Computed values

According to r2SCAN+rVV10//rev-vdW-DF2, Al(CH3)2 on Al/Ni-terminated NiAl(110) with 8.5 preadsorbed CO per nm² (periodic surface cell of 0.94 square nanometres) (remark: the same calculation in rev-vdW-DF2 missed its lab check on clean surfaces; it binds differently on the clean surface) has a change in adsorption energy from the clean surface (positive if weaker) of 0.40 eV.

According to optB88-vdW//rev-vdW-DF2, Mo(C6H6) adsorbed on Mo(110) precovered with 4.5 CN per nm² (1.12 nm² cell) (remark: the same calculation in rev-vdW-DF2 missed its lab check on clean surfaces; the layer rearranges into a higher form than its reference, and a lower one may exist; it binds differently on the clean surface) has a change in adsorption energy from the clean surface (positive if weaker) of -0.46 eV.

At the rev-vdW-DF2 level, N2 on Cl-precovered Rh(111) (7.0 Cl/nm²) (periodic surface cell of 1.01 square nanometres) (remark: this method missed its lab check on clean surfaces; it binds differently on the clean surface) shows a change in adsorption energy from the clean surface (positive if weaker) of 0.54 eV.

At the optB88-vdW//rev-vdW-DF2 level, the HCl adsorbate on the Al termination of θ-CuAl2(001) with an existing oxygen adlayer of 13.7 atoms nm⁻² (periodic surface cell of 1.46 square nanometres) (remark: the same calculation in rev-vdW-DF2 missed its lab check on clean surfaces; the surface itself rearranges; the layer rearranges into a lower form than its reference; an adsorbed state may be short-lived; the layer has a lower arrangement that the search missed; may include a further rebuilding of the surface; it binds differently on the clean surface) shows a change in adsorption energy from the clean surface (positive if weaker) of 0.43 eV.

At the r2SCAN+rVV10//rev-vdW-DF2 level, CH2OH on Ru(0001) precovered with 1.3 ethylbenzene molecules per nm² (1.59 nm² cell, PhEt: ethylbenzene) (remark: the same calculation in rev-vdW-DF2 missed its lab check on clean surfaces; the clean surface's cell may differ in width) shows a change in adsorption energy from the clean surface (positive if weaker) of 0.07 eV.

At the optB88-vdW//rev-vdW-DF2 level, Ir(MeCp) adsorbed on Ir(111) precovered with 5.0 O per nm² (periodic surface cell of 1.61 square nanometres) (remark: the same calculation in rev-vdW-DF2 missed its lab check on clean surfaces; the clean surface's cell may differ in width) shows a change in adsorption energy from the clean surface (positive if weaker) of 0.07 eV.